Calculations on a (110)-oriented surface of cubic AlZnY2 (space group Fm-3m, cubic) (slab thickness = 5.0 Å) with r2SCAN+D3(BJ)-ATM+SOC yield a surface energy per unit area of 1.32 J/m².

With LDA, we obtain for the (100) surface of In2AlN3 (space group I-4m2) (5.1 Å film) (remark: doubtful: it includes the strain energy of another functional's geometry) a surface energy per unit area of 2.00 J/m².

Calculations on a (101)-oriented surface of tetragonal Ir2FeTi3 (space group P4/mmm, tetragonal) (slab thickness = 8.4 Å) with r²SCAN yield a surface energy per unit area of 2.73 J/m².

With HSEsol, we obtain for a (110)-oriented surface of tetragonal AlSc2Y (space group P4mm, tetragonal) (slab thickness = 4.7 Å) (remark: doubtful: it includes the strain energy of another functional's geometry) a surface energy per unit area of 1.15 J/m².

Calculations on a (11-20)-oriented surface of trigonal IrMnLiO6 (space group P312, trigonal) (slab thickness = 7.5 Å) with r²SCAN (remark: doubtful) yield a surface energy per unit area of 0.61 J/m².

With r2SCAN+rVV10, we obtain for the (110) surface of V5CoPt4 (space group P4/mmm) (7.5 Å film) a surface energy per unit area of 3.20 J/m².

Calculations on the (101) surface of Mg4HfAg5 (space group P4/mmm) (9.4 Å film) with MACE-MPA-0 (machine-learned potential) yield a surface energy per unit area of 1.08 J/m².

With MEAM (force field), we obtain for a (001)-oriented surface of tetragonal Cu2Pt (space group I41/amd, tetragonal) (slab thickness = 22.3 Å) a surface energy per unit area of 2.01 J/m².

With EAM (force field), we obtain for the (110) surface of TiTaMo2 (space group P4mm) (4.4 Å film) a surface energy per unit area of 1.91 J/m².

Calculations on the (100) surface of YScNi2Zn (space group Imm2) (10.3 Å film) with r²SCAN yield a surface energy per unit area of 1.56 J/m².

Calculations on a (10-11)-oriented surface of rhombohedral Co6V7 (space group R-3m, rhombohedral) (slab thickness = 11.9 Å) with MEAM (force field) yield a surface energy per unit area of 2.49 J/m².

Calculations on a (001)-oriented surface of cubic Al (space group Fm-3m, cubic) (slab thickness = 6.0 Å) with LDA yield a surface energy per unit area of 1.14 J/m². When Al (Fm-3m) is measured, the mean surface energy is 1.14 J/m² (in ultra high vacuum or helium).

With HSE06, we obtain for a (110)-oriented surface of monoclinic Ga2AgPd8 (space group C2/m, monoclinic) (slab thickness = 11.4 Å) (remark: doubtful: it includes the strain energy of another functional's geometry) a surface energy per unit area of 1.41 J/m².

Calculations on a (100)-oriented surface of orthorhombic SnPb4Se5 (space group Immm, orthorhombic) (slab thickness = 4.3 Å) with r²SCAN yield a surface energy per unit area of 0.21 J/m².

With PBEsol, we obtain for a (001)-oriented surface of monoclinic Sn6Au3Pd (space group P21/c, monoclinic) (slab thickness = 19.2 Å) (remark: doubtful: the cells may differ in a second way, such as a distortion that only some of them made, so their differences needn't come from the stated change) a surface energy per unit area of 0.81 J/m².

Calculations on a (100)-oriented surface of tetragonal Pd8Cr (space group I4/mmm, tetragonal) (slab thickness = 4.1 Å) with PBEsol (remark: not the ground state) yield a surface energy per unit area of 2.07 J/m².

Calculations on a (101)-oriented surface of tetragonal ZnPrSbO (space group P4/nmm, tetragonal) (slab thickness = 3.7 Å) with PBEsol+SOC yield a surface energy per unit area of 0.64 J/m².

With PBEsol, we obtain for a (010)-oriented surface of monoclinic CoZr2S4 (space group Cm, monoclinic) (slab thickness = 7.2 Å) a surface energy per unit area of 1.01 J/m².

With HSEsol, we obtain for a (010)-oriented surface of monoclinic AuCoHf2 (space group P21/m, monoclinic) (slab thickness = 6.2 Å) (remark: doubtful: it includes the strain energy of another functional's geometry) a surface energy per unit area of 2.23 J/m².

Calculations on a (001)-oriented surface of monoclinic WTl2Cl4Br2 (space group C2/m, monoclinic) (slab thickness = 11.4 Å) with HSEsol (remark: doubtful: it includes the strain energy of another functional's geometry) yield a surface energy per unit area of 0.00 J/m².

With r2SCAN+D4, we obtain for a (001)-oriented surface of orthorhombic InCu2 (space group Cmcm, orthorhombic) (slab thickness = 4.3 Å) a surface energy per unit area of 1.17 J/m².

With PET-OMat-S (machine-learned potential), we obtain for a (100)-oriented surface of monoclinic Sn6Cu2Au3Co (space group C2/m, monoclinic) (slab thickness = 6.5 Å) a surface energy per unit area of 0.73 J/m².

With EAM (force field), we obtain for a (100)-oriented surface of tetragonal Pd8Ta (space group I4/mmm, tetragonal) (slab thickness = 8.2 Å) a surface energy per unit area of 1.62 J/m².

Calculations on a (100)-oriented surface of orthorhombic SnAu3In (space group Pmmn, orthorhombic) (slab thickness = 5.5 Å) with SevenNet-l3i5 (machine-learned potential) yield a surface energy per unit area of 0.45 J/m².